Simulation summary

When Nb5Pt (Cmmm) is calculated with GGA-PBEsol, the elastic Debye temperature is 345.6 K.